Computed values

| formula | symmetry | system | method | AMSET n-type PF_best/PF_worst at 300 K and the optimal doping for the best axis | maximum n-type thermoelectric figure of merit at 300 K for an assumed κL | deformation potential Ξ of the conduction band [eV] | optical dielectric constant (AMSET input) | static relative permittivity supplied to AMSET | effective polar optical phonon energy ħω_po [meV] |
|---|---|---|---|---|---|---|---|---|---|
| Cu2CdGeSeS3 | Cm | temperature: 300, carriers: electrons, doping: 19 | DFT (r2SCAN) | 1.2 | 0.19 | 5.9 | 8.9 | 11.6 | 27 |